DFT results

PBE0-D3(BJ)//ωB97X-D3(BJ) run on the reactant complex of the gas-phase ligand exchange InH2(CH3) + BH3 → InH3 + BH2CH3, singlet (remark: not checked against measurements) finished: enthalpy relative to the separated reactants at 298 K = -152.6 kJ/mol